Calculated properties

AlN with dual cation substitution by Ca (8.33%) and Zr (8.33%) in the layered-hexagonal (h-BN-type) phase, layers held planar, in-plane lattice fixed to that of wurtzite (0001) at -1% biaxial strain, one Al40Ca4Zr4N48 special quasirandom structure
functional: r²SCAN
remark: not checked against measurements
energy relative to the wurtzite film: 436.1 meV per formula unit

layered hexagonal (held flat) AlN with Zr on 6.25% of the cation sites and compensating vacancies on 2.08% of the cation sites, clamped to the wurtzite phase's (0001) plane at +2% biaxial strain, one quasi-random Al44Zr3N48 cell
functional: GGA-PBEsol
remark: not checked against measurements
energy relative to the wurtzite film: 167.2 meV per formula unit